DFT results

Task: estimate the r2SCAN result for triclinic InB [P-1, no. 2].
Answer: ρ_calc 5.78 g cm⁻³, E_coh 4.26 eV per atom and Fermi-level density of states 0.21 per eV per atom

Task: estimate the r2SCAN+U result for monoclinic MgCu6Na10O12 [Cm, no. 8].
Answer: formation energy -1.33 eV per atom

Task: estimate the r2SCAN result for orthorhombic Nb2InBaN5 [P212121, no. 19].
Answer: formation energy -0.87 eV per atom

Task: estimate the r2SCAN+U result for rhombohedral Ni3CuNaO8 [R-3m, no. 166].
Answer: computed bandgap 1.10 eV

Task: estimate the r2SCAN result for tetragonal Sn2ZnV2 [I4/mmm, no. 139].
Answer: computed bandgap 0.00 eV

Q: What does r2SCAN give for hexagonal Al3BC3 [P63/mmc, no. 194]?
A: The atomic volume is 11.3 Å³ per atom.

Q: What does r2SCAN give for tetragonal Al3YN4 [I-42m, no. 121]?
A: The atomic volume is 12.1 Å³ per atom.

Q: What does r2SCANh give for monoclinic FeLi2O3 [C2/m, no. 12]?
A: The computed smallest direct band-gap energy Eg,dir is 2.19 eV, the ρ_calc is 3.85 g cm⁻³ and the formation energy ΔEcp relative to the most competing phases is -2 meV/atom.

Q: What does r2SCAN+rVV10 give for orthorhombic RuLaF7 [P212121, no. 19] (remark: the magnetic order is undecided)?
A: The magnetic moment per atom is 0.00 Bohr magnetons per atom.

Q: What does r2SCAN give for rhombohedral Be17Tc2 [R-3m, no. 166]?
A: The atomic volume is 8.3 Å³ per atom.

Q: What does r2SCAN give for tetragonal NiFeCaP2 [I-4m2, no. 119]?
A: The magnetic moment per atom is 0.00 Bohr magnetons per atom.

Q: What does r2SCAN give for orthorhombic Ag2GeO3 [Aem2, no. 39]?
A: The atomic volume is 15.1 Å³ per atom.

Task: estimate the r2SCAN result for Sc5MgSi [P-1].
Answer: computed bandgap 0.00 eV

Q: What does r2SCAN give for orthorhombic InZn2Co [Cmcm, no. 63]?
A: The ρ_calc is 7.91 g cm⁻³, the formation energy ΔEcp relative to the most competing phases is 145 meV/atom, the E_coh is 2.43 eV per atom and the Fermi-level density of states is 0.31 per eV per atom.

Q: What does r2SCAN give for Cs3AgO [Pm-3m]?
A: The ρ_calc is 4.31 g cm⁻³, the formation energy ΔEcp relative to the most competing phases is 108 meV/atom, the E_coh is 2.15 eV per atom and the Fermi-level density of states is 0.12 per eV per atom.

Q: What does r2SCAN give for Sr2LaGaS5 [Pnma]?
A: The ρ_calc is 4.09 g cm⁻³, the formation energy ΔEcp relative to the most competing phases is 38 meV/atom and the E_coh is 4.81 eV per atom.

Q: What does r2SCAN+U give for rhombohedral VInO3 [R3c, no. 161]?
A: The formation energy is -2.18 eV per atom.

Task: estimate the r2SCAN+DMFT at 600 K with a fixed double counting result for cubic Fe4ZrMg [F-43m, no. 216] (double counting: fixed, bands: r2scan, kelvin: 600).
Answer: share of the density of states projected onto magnetic ions at the poorer gap edge in dynamical mean-field theory (0 if there is no gap or a wide band sets it) 0.00 %

Task: estimate the r2SCAN result for PdRu2O4 [Pmn21].
Answer: ρ_calc 7.44 g cm⁻³, formation energy ΔEcp relative to the most competing phases 232 meV/atom, E_coh 4.80 eV per atom and Fermi-level density of states 0.44 per eV per atom

Task: estimate the r2SCAN result for monoclinic Nb2ScO6 [P21/c, no. 14].
Answer: ρ_calc 5.08 g cm⁻³, formation energy ΔEcp relative to the most competing phases 45 meV/atom, E_coh 6.88 eV per atom and Fermi-level density of states 0.33 per eV per atom

Task: estimate the r2SCAN+rVV10 result for trigonal TeSe2 [P-3m1, no. 164].
Answer: magnetic moment per atom 0.00 Bohr magnetons per atom

Task: estimate the HSEsol result for orthorhombic NbAg2KSe4 [Ama2, no. 40].
Answer: computed bandgap 2.23 eV

Q: What does r2SCAN+rVV10 give for orthorhombic AgNdRaTe3 [Cmcm, no. 63] (remark: 4f levels left out)?
A: The computed bandgap is 1.04 eV.

Task: estimate the r2SCAN result for monoclinic IrAl2O6 [C2, no. 5].
Answer: formation energy -2.07 eV per atom